With HSE, we obtain for near-interface N_O in an a-HfO2/a-InGaZn4O7 stack (0.7 Å into the amorphous HfO2 from interface 2, at a site bonded to 3 Hf) (remark: one site in one model; one charge is only metastable; not converged with the cell's size; this method missed its lab check) a transition level above valence band of amorphous InGaZn4O7 (+1/0) of 2.48 eV, a transition level below conduction band of amorphous InGaZn4O7 (+1/0) of 0.00 eV, a transition level above valence band of amorphous HfO2 (+1/0) of 2.48 eV and a transition level below conduction band of amorphous HfO2 (+1/0) of 3.08 eV.